First-principles data

GGA-PBEsol predicts that Ga3Al2N2P3 (I-4m2) has a volume of 16 Å³/atom.
PET-OMat-S (machine-learned potential) gives Al2PSb (P3m1) (uniaxial [11-20] strain of +1.5%) a mean lattice thermal conductivity at 300 K of 24.74 W/(m K), a lattice thermal conductivity across the c axis at 300 K of 28.14 W/(m K), a lattice thermal conductivity along the c axis at 300 K of 17.93 W/(m K) and a mean lattice thermal conductivity at 300 K with a single isotope of each element of 25.14 W/(m K).
HSE predicts that YTi2N3 (I4/mmm) has a lowest optical phonon at the zone centre (negative if imaginary) of 174.0 cm⁻¹.
r²SCAN predicts that orthorhombic Cu3Ge ((010) in-plane biaxial strain of +3%, no out-of-plane cell relaxation) has a lowest optical phonon at the zone centre (negative if imaginary) of 86.78 cm⁻¹.
r²SCAN gives Ba3In2O6 (I4/mmm) (-1% uniaxial strain along [110]) a mean transverse strain of 0.259 %.
r²SCAN predicts that Sn5Si7 (P3m1) has a volume of 26 Å³/atom.
GGA-PBEsol predicts that InBSb2 (R3m) (remark: without LO-TO splitting) has a highest zone-center phonon of 609 cm-1.
r²SCAN+D3(BJ) gives HfSeTe (P3m1) (+1% isotropic strain within the (0001) plane) a lattice constant a of 3.901 Å, a lattice constant c of 6.480 Å, a density of 7.487 g/cm³, a mean distance to the nearest neighbour of 2.747 Å, a shortest distance from Hf to its first shell of neighbours of 2.676 Å and a longest distance from Hf to its first shell of neighbours of 2.890 Å.
vdW-DF-cx predicts that A15 Mo3Ge has a volume of 15 Å³/atom.
r²SCAN gives InGaAlN3 (Cm) a volume of 12 Å³/atom.
GGA-PBEsol gives Ga4NP2As (I-42m) ([110]–[001] shear strain: +1.8%) (remark: without LO-TO splitting) a highest zone-center phonon of 541 cm-1.
r²SCAN gives Y3LiCu2 (P4/mmm) a density of 4.944 g/cm³, a mean distance to the nearest neighbour of 3.016 Å, a lattice constant a of 3.516 Å, a lattice constant c of 10.89 Å and a mean distance from the Li site to its 8 nearest neighbours of 3.240 Å.
PBEsol+D3(BJ) gives SrCaZnBiAs (Cmc2_1) (remark: doubtful: it includes the strain energy of another functional's geometry) a formation energy of -0.9 eV/atom.
SevenNet-0 (machine-learned potential) predicts that LaAu2ZnGa2 (P-3m1) has a lowest optical phonon at the zone centre (negative if imaginary) of 33.63 cm⁻¹.
PET-MAD-S 1.6 (machine-learned potential) predicts that Hg5S3Te2 (I-4m2) has a lowest optical phonon at the zone centre (negative if imaginary) of 15.59 cm⁻¹.
r²SCAN predicts that BaZn2Al2 (P4/mmm) has a volume of 22 Å³/atom.
r²SCAN+D3(BJ) gives N (P63/mmc) (+4.5% uniaxial strain along [11-20], other dimensions held) a lowest optical phonon at the zone centre (negative if imaginary) of -54.74 cm⁻¹.
TM gives CsKCd2P2 (P-3m1) a formation energy of -0.3 eV/atom.
vdW-DF predicts that NbNi2 (Fd-3m) has a volume of 14 Å³/atom.
GGA-PBEsol predicts that SrMgZn2Ge2 (C2/m) has a density of states within about 0.4 eV of the Fermi level of 0.215 states/eV per atom.
rMS-RPBEl predicts that MoGeO2 (R-3m) has a theoretical band gap of 0.0 eV.
LDA gives CuGaSTe (P-3m1) (remark: without LO-TO splitting) a highest zone-center phonon of 324 cm-1.
CHGNet 0.3.0+D3(BJ) (machine-learned potential) gives NaIn3P2Te2 (P-4m2) (-3% isotropic strain within the (001) plane) an energy relative to the unstrained cell of 1.739 meV/atom and a mean in-plane stress, positive in tension of -0.275 GPa.
MACE-MPA-0 (machine-learned potential) predicts that CdZn3O4 (P-4m2) has a formation energy of -1.4 eV/atom.